Calculated properties

Q: What does HSE06 hybrid DFT give for Y4AlS3 [Cmmm, #65]?
A: The density of electronic states g(E) within roughly 0.4 eV on either side of the Fermi level is 0.298 states/eV per atom.

Q: What does HSE06 hybrid DFT give for RaBiO2I(100) [Cmcm, #63] (9.2 Å film)?
A: The calculated direct gap Eg,dir is 1.684 eV.

Task: estimate the r2SCAN meta-GGA result for a film, in (0001) orientation, of CrAl3 (about 9 Å thick) (remark: doubtful).
Answer: work function φ 4.37 eV

Q: What does DFT (PBEsol) give for RuRh7Pt4 [P-3m1, #164]?
A: The elastic modulus C33 is 522.4 GPa, the elastic modulus C44 is 125.3 GPa and the Voigt-Reuss-Hill Poisson ratio ν_VRH is 0.294.

Q: What does MACE-MPA-0 (machine-learned potential) give for a neutral lanthanum antisite on the rhodium site (site 2 of 2) in LaRh2P2 [P3221, #154] (30-atom cell, from the pure elements)?
A: The formation energy E_f is 2.21 eV.

Q: What does LDA+U give for a substitutional copper impurity at the palladium site (site 2 of 2) in Ba2CaPd3O6 [Fmmm, #69] (1 in 6)?
A: The net spin magnetisation per cell is 1 Bohr magnetons and the maximum local spin moment is 0.554 Bohr magnetons.

Task: estimate the TM result for ordered Cd0.8Hg0.2S0.6Se0.4 [Imm2, #44].
Answer: electron band mass 0.08 m0

Q: What does mBEEF give for B substituting for C (next to 2 Nb and 4 Zr) in Zr3NbC4 [Cmmm] (6.25% B)?
A: The density of electronic states g(E) within roughly 0.4 eV on either side of the Fermi level is 0.214 states/eV per atom.